HfVC in P4/nmm was studied in r²SCAN, where its magnetization M equals 0.0 μB per atom. LiMgAlF6 in P312 was studied in r²SCAN, where its formation energy per atom equals -3.7 eV/atom. RbRuBrF5 in Amm2 was studied in r2SCAN+rVV10, where its volume per atom equals 20 Å^3/atom. Within r2SCAN+U, NaCaMnO4 in Imma is found to have a calculated density of 3.44 g/cm³ and an energy above the convex hull of competing phases of 143 meV per atom. Within GGA-PBE, MoSi2N4 in P6_3/mmc is found to have a volume per atom of 11 Å^3/atom. TlScAlF7 in Pm (no spin) was studied in r2SCAN+rVV10, where its volume per atom equals 14 Å^3/atom. NaSc(CN2)2 in Pbcn was studied in r²SCAN, where its calculated density equals 2.42 g/cm³, its energy above the convex hull of competing phases equals -67 meV per atom and its E_coh equals 5.78 eV/atom. KMgAlH6 in P312 was studied in HSE06, where its theoretical energy gap equals 4.2 eV. NiFeO(AsO4) in C2/c was studied in r2SCAN+U, where its calculated density equals 4.77 g/cm³ and its energy above the convex hull of competing phases equals 26 meV per atom. Within r²SCAN, Cs3TaSnAs4 in Cmc2_1 is found to have a volume per atom of 40 Å^3/atom. Within r2SCAN+rVV10, CsAuBrCl2 in I4/mcm is found to have a formation energy per atom of -1.2 eV/atom. Ag2Mn3F12 in C2 was studied in GGA-PBE, where its magnetization M equals 0.6 μB per atom.